DFT results

Compound; Symmetry; Case; Theory; Remark; Result
free-standing GaS monolayer with S at the Ga site; -; -; r²SCAN+rVV10 + SOC; such values missed their lab check; "ε(-/2-) − Ev 2.91 eV; Ec − ε(-/2-) -0.11 eV; CTL (-1/-2) w.r.t. vacuum -3.58 eV"
InGaZnO4; P2/m; interstitial N, with its cations ordered, net spin 2 μB at charge +1 and 1 μB at charge 0, in a metastable form at charge +1; HSE; one charge is never the lowest (negative U); "ε(+/0) − Ev 1.84 eV; Ec − ε(+/0) 1.18 eV"
theta-aluminium oxide; -; complex formed by an oxygen monovacancy and an oxygen monovacancy (VO–VO), ground-state configuration in each charge state; DD-r²SCAN; "its two charges lie on unlike sites or axes; not checked against measurements"; "ε(0/-) − Ev 7.67 eV; linear pressure coefficient of ε(0/-1) − E_VBM 16 meV/GPa; d(EC − ET)/dp, 0/-1 level 30 meV/GPa"
4H-carborundum; -; complex formed by a nitrogen atom occupying a carbon lattice site and a silicon monovacancy (NC–VSi), ground-state configuration in each charge state; r²SCAN; not checked against measurements; "ε(-/2-) − Ev 1.96 eV; linear pressure coefficient of ε(-1/-2) − E_VBM 5 meV/GPa; d(EC − ET)/dp, -1/-2 level -3 meV/GPa"
monoclinic hafnium dioxide; -; interstitial hydrogen (H_i); HSE; "a lower state may be missing; the host's gap may be too narrow"; "ε(+/-) − Ev 4.05 eV; Ec − ε(+/-) 1.63 eV"
tungstenite (tungsten disulphide); P63/mmc; boron atom occupying a sulfur lattice site (BS); r²SCAN+rVV10 with HSE06 band edges; not converged with the cell's size; "ε(0/-) − Ev 0.28 eV; Ec − ε(0/-) 1.30 eV"
Si2ON2 (disilicon dinitride oxide); Cmc21; chromium atom occupying a silicon lattice site (CrSi); r²SCAN with HSE06 band edges; "less sure for a partly filled d or f shell; the host's gap may be too narrow; this method missed its lab check"; "ε(+/0) − Ev 1.32 eV; Ec − ε(+/0) 5.30 eV; ε(0/-) − Ev 3.73 eV; Ec − ε(0/-) 2.88 eV; ε(-/2-) − Ev 5.38 eV; Ec − ε(-/2-) 1.23 eV"
HfZrO4 (hafnium zirconate); P-1; copper atom occupying a hafnium lattice site (CuHf), atomically ordered alloy; G0W0 from r²SCAN + r²SCAN relaxation energies; "less sure for a partly filled d or f shell; the carriers may be the host's own; a charge may not be stable; the host's gap may be too narrow; not converged with the cell's size; not checked against measurements"; ε(3+/+) − Ev 0.14 eV
β-trisilicon tetranitride; -; selenium atom occupying a nitrogen lattice site (SeN), on N bonded to 3 Si at 1.73 Å on average, magnetization 1 μB per cell at charge 0 and 0 μB per cell at charge -1; HSE; one charge is never the lowest (negative U); "ε(0/-) − Ev 3.56 eV; Ec − ε(0/-) 2.20 eV"
Rh substitutional at the Pt site of freestanding single-layer 1T-PtS2; -; -; dielectric-dependent range-separated hybrid r²SCAN; such values missed their lab check; "ε(+/0) − Ev 0.21 eV; Ec − ε(+/0) 2.95 eV; CTL (+1/0) w.r.t. vacuum -7.05 eV; ε(0/-) − Ev 1.20 eV; Ec − ε(0/-) 1.96 eV; CTL (0/-1) w.r.t. vacuum -6.06 eV"
α-quartz silicon dioxide; P3221; beryllium atom occupying a silicon lattice site (BeSi), spin state with total moment 1 μB for defect charge +1 and 0 μB for defect charge 0; HSE; "the same atoms are lower as another defect; the spin is unsure"; "ε(+/0) − Ev 0.69 eV; Ec − ε(+/0) 7.14 eV"
CH on Te's site in free-standing monolayer GaTe; -; -; r²SCAN+rVV10; such values missed their lab check; "ε(+/0) − Ev -0.23 eV; Ec − ε(+/0) 2.08 eV; CTL (+1/0) w.r.t. vacuum -5.77 eV; ε(0/-) − Ev 0.43 eV; Ec − ε(0/-) 1.42 eV; CTL (0/-1) w.r.t. vacuum -5.11 eV"
ferroelectric orthorhombic zirconium oxide; -; carbon atom occupying a zirconium lattice site (CZr); r²SCAN with HSE06 band edges; "the host's gap may be too narrow; the carriers probably lie mostly on the host's atoms"; "ε(0/2-) − Ev 4.07 eV; Ec − ε(0/2-) 1.43 eV"
P_Se adjacent to V_Se in the same Se plane, free-standing 2H-WSe2 single layer; -; -; rev-vdW-DF2; such values missed their lab check; "ε(0/-) − Ev 0.49 eV; Ec − ε(0/-) 1.11 eV; CTL (0/-1) w.r.t. vacuum -4.83 eV"
Si (elemental silicon); -; complex formed by the vacancy and interstitial chlorine (V_Si–Cl_i), ground-state configuration in each charge state; HSE; the spin is unsure; "ε(2+/+) − Ev 0.16 eV; linear pressure coefficient of ε(+2/+1) − E_VBM -1 meV/GPa; d(EC − ET)/dp, +2/+1 level -17 meV/GPa"
in-layer N interstitial in free-standing WSi2N4 monolayer; -; -; r²SCAN+rVV10; "the same atoms are lower as another defect; an unsure charge correction; such values missed their lab check"; "ε(-/2-) − Ev 2.72 eV; Ec − ε(-/2-) -0.47 eV; CTL (-1/-2) w.r.t. vacuum -2.50 eV"
zinc-blende AlAs; F-43m; Zr on Al's site; HSE; "less sure for a partly filled d or f shell; this method missed its lab check"; "ε(+/0) − Ev 1.52 eV; Ec − ε(+/0) 0.57 eV"
hexagonal lanthanum(III) oxide; -; carbon atom occupying an oxygen lattice site (CO), ground-state configuration in each charge state; HSE; not checked against measurements; "ε(0/-) − Ev 3.01 eV; linear pressure coefficient of ε(0/-1) − E_VBM 7 meV/GPa; d(EC − ET)/dp, 0/-1 level -2 meV/GPa"
H on Se's site in free-standing monolayer GaSe; -; -; dielectric-dependent range-separated hybrid r²SCAN; such values missed their lab check; "ε(+/0) − Ev 1.81 eV; Ec − ε(+/0) 1.92 eV; CTL (+1/0) w.r.t. vacuum -4.98 eV; ε(0/-) − Ev 2.01 eV; Ec − ε(0/-) 1.73 eV; CTL (0/-1) w.r.t. vacuum -4.79 eV"
AlN (aluminium nitride); -; phosphorus atom occupying an aluminum lattice site (PAl); G0W0 from r²SCAN + r²SCAN relaxation energies; "the host's gap may be too narrow; not converged with the cell's size; not checked against measurements"; ε(0/2-) − Ev 5.14 eV
interstitial carbon within the layer of free-standing single-layer 1T-HfS2; -; -; HSE; "the same atoms are lower as another defect; one charge is never the lowest in HSE06 (negative U); such values missed their lab check"; "ε(2+/+) − Ev 0.85 eV; Ec − ε(2+/+) 1.34 eV; CTL (+2/+1) w.r.t. vacuum -6.21 eV; ε(+/0) − Ev 0.78 eV; Ec − ε(+/0) 1.40 eV; CTL (+1/0) w.r.t. vacuum -6.28 eV"
sellaite (magnesium difluoride); -; germanium atom occupying a magnesium lattice site (GeMg); r²SCAN with HSE06 band edges; the host's gap may be too narrow; "ε(0/-) − Ev 8.86 eV; Ec − ε(0/-) 0.61 eV"
zinc-blende GeSi; F-43m; Ce on Si's site; DD-RSH-CAM; "less sure for a partly filled d or f shell; not converged with the cell's size; not checked against measurements"; "ε(+/-) − Ev 0.50 eV; Ec − ε(+/-) 0.51 eV"
Cu2O; Pn-3m; C on O's site; HSE; spin-orbit coupling matters here, and is left out; "ε(0/-) − Ev 0.87 eV; Ec − ε(0/-) 1.16 eV; ε(-/2-) − Ev 1.71 eV; Ec − ε(-/2-) 0.32 eV"
oxygen interstitial in a-In2O3; -; at the position where it settles into a peroxide moiety at charge 0, one O bridging In atoms at 2.12 and 2.20 Å, the other bridging In atoms at 2.17 and 2.21 Å; r²SCAN; "a learned potential made the glass; not checked against measurements, and a related check on crystals missed; one site in one model"; ε(0/2-) − Ev 0.87 eV
CO substituting for S in freestanding monolayer 2H-MoS2; -; -; HSE; such values missed their lab check; "ε(-/2-) − Ev 2.67 eV; Ec − ε(-/2-) -0.45 eV; CTL (-1/-2) w.r.t. vacuum -3.70 eV"
h-BN; P63/mmc; interstitial Al; r²SCAN+rVV10 with HSE06 band edges; "a lower state may be missing; the host's gap may be too narrow"; "ε(+/0) − Ev 4.00 eV; Ec − ε(+/0) 1.52 eV; ε(0/-) − Ev 4.57 eV; Ec − ε(0/-) 0.94 eV"
beta-gallia; C2/m; beryllium atom occupying a gallium lattice site (BeGa), at the 4i position with 4 O nearest neighbours at 1.85 Å on average; DD-RSH-CAM; "the carriers may be the host's own; a charge may not be stable; the host's gap may be too wide; this method missed its lab check"; "ε(2+/+) − Ev 1.59 eV; Ec − ε(2+/+) 4.16 eV; ε(+/0) − Ev 1.93 eV; Ec − ε(+/0) 3.81 eV"
tetragonal barium titanium oxide; P4mm; aluminum atom occupying a barium lattice site (AlBa); HSE; "the perfect host is probably unstable at 0 K; the host's gap is unsure; this method missed its lab check"; "ε(+/0) − Ev 3.33 eV; Ec − ε(+/0) 0.04 eV"
fluorite calcium difluoride; -; scandium atom occupying a calcium lattice site (ScCa); r²SCAN with HSE06 band edges; "less sure for a partly filled d or f shell; a charge may not be stable; the host's gap may be too narrow; this method missed its lab check"; "ε(0/2-) − Ev 9.20 eV; Ec − ε(0/2-) 0.25 eV"
C; Fd-3m; B on C's site next to Si on C's site, in its lowest form at each charge; HSE; the pair may not be bound; "ε(0/-) − Ev 1.52 eV; linear pressure coefficient of ε(0/-1) − E_VBM 2 meV/GPa; d(EC − ET)/dp, 0/-1 level 3 meV/GPa"
zinc-blende boron monoarsenide; -; interstitial silicon (Si_i); DD-RSH-CAM; "a lower state may be missing; this method missed its lab check"; "ε(2+/0) − Ev 0.93 eV; Ec − ε(2+/0) 0.87 eV; ε(0/-) − Ev 1.59 eV; Ec − ε(0/-) 0.20 eV"